Computed values

Crystal & Symmetry & System & Functional & Remark & Volume [Å3/atom] \\
\hline
Al4N2AsSb & Pmm2, no. 25 & - & PBEsol & - & 16.5 \\
MgHfCu4Zn2 & P4/mmm & - & GAM & - & 15.1 \\
K2AgIrCl6 & P-3m1, no. 164 & -0.5% [1-100] uniaxial strain & r2SCAN & - & 27.8 \\
ordered In0.4Al0.6P & I-4m2, no. 119 & - & SCAN & - & 22.3 \\
Ti5Al2 & C2/m, no. 12 & external pressure of 3 GPa & r2SCAN & - & 16.2 \\
MgTlInSnS4 & I222, no. 23 & - & HSE06 & - & 25.7 \\
CsNaO & P4/nmm, no. 129 & - & TPSS & - & 24.0 \\
AuCuAl & Ama2 & - & PET-MAD-S 1.6 (machine-learned potential) & - & 14.4 \\
RbOsF6 & R-3m & - & SevenNet-l3i5 (machine-learned potential) & - & 17.5 \\
Sc2AuIn & P4/mmm, no. 123 & external pressure of 2 GPa & SCAN & - & 20.2 \\
GaAl3N3As & Pm, no. 6 & -0.8% [100] uniaxial strain & r2SCAN+D4 & - & 13.0 \\
Na3TeF & Pm-3m, no. 221 & - & HSE06 & - & 20.6 \\
Cd2SnS3 & P-3m1, no. 164 & - & PET-OMAD-S (machine-learned potential) & - & 21.0 \\
Sr3OSe2 & P-3m1 & - & HSE06 & - & 25.7 \\
Li3VSe2Te2 & Cmm2 & - & r2SCAN & - & 32.2 \\
Ga2InNAs2 & Cm, no. 8 & - & PET-OMat-S (machine-learned potential) & - & 20.6 \\
Heusler TiRu2Sn & - & - & SevenNet-l3i5 (machine-learned potential) & - & 15.7 \\
SnGe4 & R3m & - & r2SCAN & - & 25.2 \\
CoCu2SiSe4 & I-42m & - & HISS & not the ground state & 21.2 \\
NiPt & Pm-3m, no. 221 & - & LDA & - & 12.4 \\
ZrMnCo3Cu & R3m, no. 160 & - & HSE06 & doubtful & 14.2 \\
LuInO2F2 & Pc, no. 7 & - & SevenNet-0 (machine-learned potential) & - & 13.4 \\
Pt2AuCu & P4/mmm, no. 123 & - & HSE06 & - & 15.1 \\
TaNbW2C2 & Pm & - & PET-OMat-S (machine-learned potential) & - & 13.3 \\